First-principles data

[r2SCAN] interstitial H in non-crystalline In-Ga oxide of metal ratio In:Ga = 2:1, q = -1, H–In = 1.70 Å, nearest O at 2.20 Å from H (remark: a learned potential made the glass; this method's wavenumbers just missed their lab check): highest hydrogen mode frequency, harmonic = 1862 cm-1, q_Bader(H) = -0.28 e
[HSE06-D3(BJ)//r2SCAN+rVV10] Ge(001)-(2×1), bare except at the reaction site, reaction GeH2* → Ge* + H2(g) (elimination from an adsorbed fragment; the group's H leaves with one of its own H atoms) bridging neighbouring atoms of two dimers in one row (Ge and Ge), 2.56 nm² simulation cell (remark: not checked against measurements; includes a rearrangement after desorption; other bonds change too; the surface rearranged as it relaxed): desorption energy of the gaseous product = -0.61 eV
[HSE06-D3(BJ)//r2SCAN+rVV10 with a ωB97M-V cluster correction] α-quartz SiO2(0001) surface with 9.7 geminal OH groups per nm², etch step (*O)2Si(OH)2 + H2O(g) + NH3(g) → (*O)Si(OH)3 + *OH + NH3(g) (H2O breaking the Si-O back bond, with NH3 as the proton's relay), lateral cell size: 1.44 nm² (remark: r2SCAN+rVV10 missed its lab check on barriers; a better way to the gas may need less): overall Ea (max. rise from any state to a later one, incl. desorption) = 1.67 eV
[r2SCAN+rVV10] La/Ta co-doped tetragonal ZrO2 (P42/nmc) with 6.25% La and 6.25% Ta on the cation sites, zero external stress, random alloy modelled by one Zr28La2Ta2O64 SQS (remark: this method missed its lab check): energy above the polar orthorhombic phase (Pca2_1) = 7.6 meV per formula unit
[binary-encounter-Bethe (BEB) theory on Hartree-Fock orbitals with an ωB97M-V threshold] gaseous SbH2Br, name: bromodihydridoantimony (remark: not checked against measurements): maximum total electron-impact ionization cross section = 9.53 Å², electron energy at the peak of the ionisation cross section = 56 eV
[optB88-vdW//rev-vdW-DF2] reaction Si2H6(g) → 2 Si(s) + 3 H2(g) (remark: not checked against measurements): ΔEel for the reaction = -0.52 eV, Gibbs free energy of reaction at 200 °C and 1 bar partial pressure of each gas = -1.49 eV, Gibbs free energy of reaction at 300 °C and 1 bar partial pressure of each gas = -1.67 eV, Gibbs free energy of reaction at 400 °C and 1 bar partial pressure of each gas = -1.86 eV
[ωB97X-D3(BJ)] gaseous La(iPrCp)2⁺, singlet, rearranged, cation of: bis(isopropylcyclopentadienyl)lanthanum: minimum interatomic separation between La and C = 2.673 Å
[HSE06] anatase TiO2 (space group I41/amd), interstitial N (remark: a lower state may be missing; an unsure finite-size correction; the host's gap is unsure; this method missed its lab check): (5+/3+) defect level above the top of the valence band = 1.66 eV, (5+/3+) defect level below the bottom of the conduction band = 2.03 eV
[r2SCAN with a full core hole] am-InGaZnO4, O atom (neighbours Ga at 1.86 Å (which has 4 O), Zn at 1.97 Å (3 O), In at 2.06 Å (5 O); 2.23 Å from the defect) at an O vacancy (charge 0; the missing O was bonded to 2 Ga and 1 Zn; nearest metals In at 2.1 Å, Zn at 2.1 Å, Ga at 2.2 Å, Ga at 2.9 Å and In at 3.2 Å) (remark: such values missed their lab check; a learned potential made the glass): O K-edge onset energy relative to that of the same atom in the defect-free cell = 0.16 eV, O K-edge absorption centroid shift relative to the same atom without the defect = -0.28 eV
[rev-vdW-DF2] Cu on Mo's site in free-standing monolayer 2H-MoSe2: thermodynamically stable charge state with the Fermi level at mid-gap = 0.00 e
[r2SCAN] 3C-SiC (F-43m) with As on 6.25% of the C sites (3.0×10²¹ cm⁻³), periodic array of neutral dopants, at the undoped r2SCAN lattice, no spin-orbit coupling (remark: not checked against measurements): computed band gap Eg of the undoped host = 1.720 eV
[r2SCAN+rVV10] a free-standing (111) film of 3 cation layers cut from monoclinic (P21/c) ZrO2, with 4 × (O replaced by 2 F) on each face per 49 Å² cell (remark: not checked against measurements): surface energy (mean of both faces, relative to the crystal and free HF and H2O at 0 K) = -0.84 J/m^2, relative energy ΔE with the bulk m-phase (P21/c) and isolated HF and H2O at 0 K as reference states = -429.5 meV per cation, energy of the exchange reaction between the bare film and HF, evolving H2O, per O replaced by 2 F (negative if exothermic) = -1.832 eV, abs(E_vac(top face) − E_vac(bottom face)) = 0.00 eV, ionization potential change ΔI compared with the bare slab (bulk valence band top to vacuum level, both faces averaged) = 2.37 eV
[r2SCAN] diamond (carbon), Br at an interstitial site (Br_{i}), lowest-energy structure on the migration pathway (remark: this method missed its lab check): relaxation volume in charge state +1 with the Fermi level at the valence band maximum = 23.5 Å^3, charge-state +1 relaxation volume, Fermi level pinned to the conduction band edge = 24.3 Å^3
[ωB97M-V/SMD//B3LYP-D4 with no outer waters] aqueous conversion of [Co(C4H13N3)(H2O)3]²⁺ (octahedral, quartet, ligand bound by 3 amine N) to [Co(C4H13N3)(H2O)3]²⁺ (octahedral, doublet, ligand bound by 3 amine N), ligand, in any protonation state: diethylenetriamine (remark: not checked against measurements): standard Gibbs free energy change at 25 °C = 28.9 kJ/mol
[PBE0-D3(BJ)//ωB97X-D3(BJ)] gas-phase dissociation TiCp(NH2)2 → Ti(NH2)2 + Cp (remark: not checked against measurements): bond strength (BDE, 0 K) = 4.14 eV
[ωB97M-V/SMD//B3LYP-D4] first transition state in the aqueous oxidation of the Si-H bond of SiH2(GeH3)-H (a cluster model of SiGe) by HO2⁻, 3 further explicit waters, etchant at 1 mol/L, multistep oxidation; at this point: Si-O forms: WBI of the Si–H bond to the leaving group = 0.95, central Si atomic charge (IAO) = 0.47 e, leaving-hydrogen IAO charge = -0.15 e, Si-O WBO (bond being formed) = 0.12
[ωB97M-V/SMD//B3LYP-D4] Si–O bond cleavage in Si(OH)3-OHf(OH)3 (hafnium silicate cluster model) by OH⁻ in aqueous solution, 3 extra explicit H2O, [etchant] = 1 M, associative alternative to the lowest pathway found (remark: this method missed its lab check; the metal has fewer neighbors than in many solids, so may react far more easily than its film; the metal may hold too few waters; forms with a further bridge, which can be much lower, were left out): free energy of activation ΔG_act (25 °C, max. rise from reactants or any prior minimum) = 78.9 kJ/mol
[ωB97X-D3(BJ)] gaseous BH(OEt), name: ethoxohydridoboron: B–H interatomic distance (central atom to ligand) = 1.203 Å, boron–oxygen distance = 1.327 Å, H–B–O interatomic angle = 122 degrees
[r2SCAN] molybdenum disilicide (space group I4/mmm), C11b structure, (010)[100] shear, all other stress components relaxed (remark: not checked against measurements; in r2SCAN an instability sets in before the peak): engineering shear strain at peak shear stress = 28 %
[RPBE//rev-vdW-DF2] H scission step SiH3OC(CH3)(CHC(CH3)(O))* → SiH2OC(CH3)(CHC(CH3)(O))* + H* on the Co/Si termination of CoSi2(110) (remark: not checked against measurements; a lower, chelated state may have been missed): ΔE_rxn (species adsorbed separately) = -0.67 eV
[ωB97M-V//ωB97X-D3(BJ)] gas-phase dissociation TiCl2(NEtMe)⁻ → TiCl2 + NEtMe⁻ (remark: not checked against measurements): 0 K dissociation energy = 4.06 eV
[a collision-limit estimate on CCSD(T)//PBE0-D3(BJ)] the gas-phase reaction MgCp(SMe) → MgCp + SMe (remark: not checked against measurements): common logarithm of an upper bound on the high-pressure-limit rate constant in s⁻¹ at 200 °C = -17.7, common logarithm of an upper bound on the high-pressure-limit rate constant in s⁻¹ at 300 °C = -11.6, common logarithm of an upper bound on the high-pressure-limit rate constant in s⁻¹ at 400 °C = -7.3
[ωB97X-D3(BJ)] gaseous HfEt(NMe2)2, name: bis(dimethylamido)(ethyl)hafnium: zero-point energy correction = 6.170 eV
[r2SCAN] amorphous multicomponent oxide with In, Ga and Zn cations in a mole ratio of 5:1:3, O atom (neighbours In at 2.04 Å (which has 5 O), In at 2.04 Å (5 O), In at 2.13 Å (6 O); 2.35 Å from the defect) at an O vacancy (charge +2; the missing O was bonded to 3 In and 1 Zn; nearest metals In at 2.3 Å, In at 2.7 Å, Zn at 2.7 Å, In at 2.8 Å and In at 3.4 Å) (remark: such values missed their lab check; a learned potential made the glass; includes a lasting rearrangement of the glass): ¹⁷O C_Q = 5.64 MHz, asymmetry parameter η of the electric field gradient tensor = 0.14